Simulation summary

* Sb2OSe2 (space group C2/m), positive charge carriers (holes): HSE06+SOC Seebeck coefficient at 900 K (doping 1e+18 per cm³) 719 μV/K, Seebeck coefficient at 900 K (doping 1e+19 per cm³) 585 μV/K, Seebeck coefficient at 900 K (doping 1e+20 per cm³) 388 μV/K, Seebeck coefficient at 900 K (doping 1e+21 per cm³) 192 μV/K
* PbIn4Sr3 (space group Cmcm), mobile electrons: HSE06+SOC Seebeck coefficient at 900 K (doping 1e+18 per cm³) 4 μV/K, Seebeck coefficient at 900 K (doping 1e+19 per cm³) 4 μV/K, Seebeck coefficient at 900 K (doping 1e+20 per cm³) 2 μV/K, Seebeck coefficient at 900 K (doping 1e+21 per cm³) -18 μV/K
* Sc2Sr2O5 (space group C2/m), positive charge carriers (holes): HSE06+SOC Seebeck coefficient at 900 K (doping 1e+18 per cm³) 811 μV/K, Seebeck coefficient at 900 K (doping 1e+19 per cm³) 612 μV/K, Seebeck coefficient at 900 K (doping 1e+20 per cm³) 415 μV/K, Seebeck coefficient at 900 K (doping 1e+21 per cm³) 224 μV/K
* BiSO4F (space group C2/m), mobile electrons: r²SCAN+SOC Seebeck coefficient at 900 K (doping 1e+18 per cm³) -729 μV/K, Seebeck coefficient at 900 K (doping 1e+19 per cm³) -530 μV/K, Seebeck coefficient at 900 K (doping 1e+20 per cm³) -334 μV/K, Seebeck coefficient at 900 K (doping 1e+21 per cm³) -156 μV/K